Calculated properties

formula	space group	system	functional	remark	result
TeAsCl	P3m1	-	BEEF-vdW	-	elastic stiffness constant C13 6.05 GPa; elastic stiffness constant C33 13.69 GPa; elastic stiffness constant C44 5.83 GPa; Poisson's ratio νH in the Hill approximation 0.217
PtCuGa4	P4/mmm	-	HSE06	doubtful: it includes the strain energy of another functional's geometry	ΔEf -0.40 eV/atom
Ca4BiTe2Br	I4/mmm	-	r²SCAN+D4	doubtful	me* 0.38 m_0
Pd5SnSe2	I4/mmm	-	optB88-vdW	-	density of states within about 0.2 eV of the Fermi energy 0.419 states/eV per atom
ordered In0.5Ga0.5AlO3	R-3	-	r2SCAN	doubtful	hole effective mass (harmonic mean over directions) 1.929 m_0
ZnHfN2	I4_1/amd	-	AM05	doubtful: it includes the strain energy of another functional's geometry	ΔEf -1.14 eV/atom
CuZnAs	P6_3mc	(11-20) plane strained biaxially by +0.8%	PBEsol	-	lowest zone-center optical phonon frequency (negative if imaginary) 30.42 cm⁻¹
BaSiP2O8	C2/m	-3% uniaxial strain along [010]	PET-OMAD-S+D3(BJ) (machine-learned potential)	-	E(ε) − E(0) 8.851 meV per atom; axial stress under uniaxial loading (tensile positive) -7.710 GPa
CrSn2	I4/mmm	-	HSE06	-	computed energy gap 0.50 eV
Zr2V3Mn	R-3m	-	r²SCAN+rVV10	-	average volume per atom 15.7 Å^3/atom
SrInP	P3m1	-	PBEsol	-	lowest zone-center optical phonon frequency (negative if imaginary) 106.3 cm⁻¹
KNa2P	Fm-3m	-	SevenNet-l3i5+D3(BJ) (machine-learned potential)	without LO-TO splitting	highest phonon wavenumber at q = 0 (without LO–TO splitting) 184 cm⁻¹